Calculated properties

| Compound | Symmetry | Case | Theory | Remark | Total spin moment ms of the cell [μB] | Maximum site-projected spin moment [μB] |
|---|---|---|---|---|---|---|
| cubic cesium hexafluoroaluminate | Fm-3m, no. 225 | neutral cesium-site vacancy (6-fold site), 40-atom supercell | r2SCAN meta-GGA | - | 1 | 0.103 |
| CsCl-type CsI | Pm-3m | neutral I vacancy, 32-atom cell | PW91 | doubtful | 0.001 | 0.000 |
| alpha-germanium nitride | - | carbon substitutional on nitrogen (site 3 of 4), substituted fraction x = 1/16 | DFT-LDA | doubtful | 0.333 | 0.083 |
| In7PAs6 | R3 | Pb substituting for In (site 1 of 3), 1 in 14 | r2SCAN+rVV10 | doubtful | 0.358 | 0.042 |